Calculated properties

Ga3AlN3P [Pm], neutral N interstitial, 32-atom cell
functional: revPBE0
remark: doubtful
computed maximum gap around the Fermi energy: 1.150 eV